| Compound | Space group | Method | Result |
|---|---|---|---|
| V$_{3}$SiS$_{6}$ | P6$_{3}$/mcm | r2SCAN | Si 3p orbital occupancy per atom 2.2; V 3d orbital occupancy per atom 3.9; V 3d-band center vs. VBM (occupied states) -2.30 eV; S 3p orbital occupancy per atom 4.5; S 3p-band center vs. VBM (occupied states) -4.18 eV |
| Cs2VI5Cl | Cm | r2SCAN+U+rVV10 | Cl 3p orbital occupancy per atom 5.5; occupied Cl 3p band center relative to the Fermi level -3.04 eV |
| Ag$_{3}$SeF | P2$_{1}$/c | r2SCAN | Ag 4d orbital occupancy per atom 9.8; Ag 4d-band center vs. VBM (occupied states) -3.67 eV; Se 4p orbital occupancy per atom 4.7; Se 4p-band center vs. VBM (occupied states) -3.02 eV; F 2p orbital occupancy per atom 5.7; F 2p-band center vs. VBM (occupied states) -4.28 eV |
| Y$_{2}$ScVO$_{6}$ | R3 | r2SCAN+U | O 2p orbital occupancy per atom 5.0; O 2p-band center vs. VBM (occupied states) -3.77 eV |
| Ba6SrZr(BO3)6 | R-3 | r2SCAN | O 2p orbital occupancy per atom 5.1; O 2p-band center vs. VBM (occupied states) -2.33 eV |
| ErAgGe | P-62m | r2SCAN | Ge 4p orbital occupancy per atom 3.4; occupied Ge 4p band center relative to the Fermi level -2.76 eV |
| farringtonite-type Co3(PO4)2 | P21/c | r2SCAN+U | Co 3d orbital occupancy per atom 7.2; Co 3d-band center vs. VBM (occupied states) -2.50 eV; P 3p orbital occupancy per atom 1.0; P 3p-band center vs. VBM (occupied states) -6.01 eV; O 2p orbital occupancy per atom 5.1; O 2p-band center vs. VBM (occupied states) -3.84 eV |
| Li$_{4}$Ni$_{3}$Fe(PO$_{4}$)$_{4}$ | Pm | r2SCAN+U | Ni 3d orbital occupancy per atom 8.2; Ni 3d-band center vs. VBM (occupied states) -3.96 eV; Fe 3d orbital occupancy per atom 6.2; Fe 3d-band center vs. VBM (occupied states) -3.20 eV; P 3p orbital occupancy per atom 1.0; P 3p-band center vs. VBM (occupied states) -7.07 eV |
| La$_{2}$Rh$_{3}$PdSb$_{4}$ | P-4m2 | r2SCAN | Pd 4d orbital occupancy per atom 9.3; occupied Pd 4d band center relative to the Fermi level -3.33 eV; Sb 5s orbital occupancy per atom 1.5; occupied Sb 5s band center relative to the Fermi level -10.13 eV; Sb 5p orbital occupancy per atom 3.3; occupied Sb 5p band center relative to the Fermi level -3.72 eV |
| C$_{12}$H$_{14}$N$_{2}$O$_{7}$S | P-1 | r2SCAN+rVV10 | N 2p orbital occupancy per atom 3.7; N 2p-band center vs. VBM (occupied states) -6.40 eV; S 3p orbital occupancy per atom 1.5; S 3p-band center vs. VBM (occupied states) -7.51 eV |
| LuTiO$_{3}$ | Cc | r2SCAN+U | Lu 5d orbital occupancy per atom 1.2; Lu 5d-band center vs. VBM (occupied states) -5.66 eV; Lu 4f orbital occupancy per atom 14; Lu 4f-band center vs. VBM (occupied states) -4.40 eV; Ti 3d orbital occupancy per atom 2.1; Ti 3d-band center vs. VBM (occupied states) -4.03 eV |
| Ta$_{2}$Nb$_{5}$Ir | I4/mmm | r2SCAN | Ta 5d orbital occupancy per atom 4.0; occupied Ta 5d band center relative to the Fermi level -1.81 eV; Nb 4d orbital occupancy per atom 4.3; occupied Nb 4d band center relative to the Fermi level -2.03 eV; Ir 5d orbital occupancy per atom 7.8; occupied Ir 5d band center relative to the Fermi level -3.56 eV |
| C$_{13}$H$_{11}$N$_{3}$O$_{3}$S | C2 | r2SCAN+rVV10 | N 2p orbital occupancy per atom 3.3; N 2p-band center vs. VBM (occupied states) -4.96 eV; S 3p orbital occupancy per atom 3.8; S 3p-band center vs. VBM (occupied states) -4.17 eV |
| V$_{5}$W$_{6}$Mo | Immm | r2SCAN | V 3d orbital occupancy per atom 3.9; occupied V 3d band center relative to the Fermi level -1.64 eV; W 5d orbital occupancy per atom 5.0; occupied W 5d band center relative to the Fermi level -2.28 eV; Mo 4d orbital occupancy per atom 5.3; occupied Mo 4d band center relative to the Fermi level -2.75 eV |
| Ta$_{2}$V$_{3}$C$_{4}$ | C2/m | r2SCAN | Ta 5d orbital occupancy per atom 3.9; occupied Ta 5d band center relative to the Fermi level -3.98 eV; V 3d orbital occupancy per atom 3.8; occupied V 3d band center relative to the Fermi level -3.48 eV; C 2p orbital occupancy per atom 3.3; occupied C 2p band center relative to the Fermi level -4.86 eV |
| Zr$_{4}$NiGa | I422 | r2SCAN | Zr 4d orbital occupancy per atom 3.1; occupied Zr 4d band center relative to the Fermi level -1.38 eV; Ni 3d orbital occupancy per atom 8.8; occupied Ni 3d band center relative to the Fermi level -2.18 eV; Ga 4s orbital occupancy per atom 1.2; occupied Ga 4s band center relative to the Fermi level -6.85 eV |
| Ce$_{2}$SeCl$_{2}$F$_{2}$ | R-3m | r2SCAN+rVV10 | Cl 3p orbital occupancy per atom 5.4; Cl 3p-band center vs. VBM (occupied states) -3.71 eV; F 2p orbital occupancy per atom 5.4; F 2p-band center vs. VBM (occupied states) -6.47 eV |
| La2Cu3ZnGa4 | P-4m2 | r2SCAN | La 5d orbital occupancy per atom 2.3; occupied La 5d band center relative to the Fermi level -2.26 eV; La 4f orbital occupancy per atom 0.2; occupied La 4f band center relative to the Fermi level -1.65 eV; Cu 3d orbital occupancy per atom 9.7; occupied Cu 3d band center relative to the Fermi level -3.21 eV |
| CsCl-type YbCd | - | r2SCAN | Yb 5d orbital occupancy per atom 2.2; occupied Yb 5d band center relative to the Fermi level -2.04 eV; Yb 4f orbital occupancy per atom 13.8; occupied Yb 4f band center relative to the Fermi level -0.34 eV; Cd 4d orbital occupancy per atom 9.9; occupied Cd 4d band center relative to the Fermi level -9.01 eV |
| HfRhCuZn | I-4m2 | r2SCAN | Hf 5d orbital occupancy per atom 3.3; occupied Hf 5d band center relative to the Fermi level -2.97 eV; Rh 4d orbital occupancy per atom 8.5; occupied Rh 4d band center relative to the Fermi level -3.00 eV; Cu 3d orbital occupancy per atom 9.7; occupied Cu 3d band center relative to the Fermi level -3.80 eV |
| Ta3O7F | Cmmm | r2SCAN | Ta 5d orbital occupancy per atom 2.2; Ta 5d-band center vs. VBM (occupied states) -4.17 eV; O 2p orbital occupancy per atom 4.9; O 2p-band center vs. VBM (occupied states) -2.73 eV; F 2p orbital occupancy per atom 5.6; F 2p-band center vs. VBM (occupied states) -4.32 eV |
| LaIr3Sn2 | P6/mmm | r2SCAN | La 5d orbital occupancy per atom 2.0; occupied La 5d band center relative to the Fermi level -2.67 eV; La 4f orbital occupancy per atom 0.2; occupied La 4f band center relative to the Fermi level -1.78 eV; Ir 5d orbital occupancy per atom 8.1; occupied Ir 5d band center relative to the Fermi level -2.59 eV |
| SiTe2 | P21/c | r2SCAN+rVV10 | Si 3p orbital occupancy per atom 2.5; Te 5s orbital occupancy per atom 1.8; Te 5s-band center vs. VBM (occupied states) -10.71 eV; Te 5p orbital occupancy per atom 4.2; Te 5p-band center vs. VBM (occupied states) -2.32 eV |
| Pd$_{5}$Cu$_{2}$Ag$_{5}$ | C2/m | r2SCAN | Pd 4d orbital occupancy per atom 9.5; occupied Pd 4d band center relative to the Fermi level -2.17 eV; Cu 3d orbital occupancy per atom 9.8; occupied Cu 3d band center relative to the Fermi level -2.06 eV; Ag 4d orbital occupancy per atom 9.8; occupied Ag 4d band center relative to the Fermi level -4.49 eV |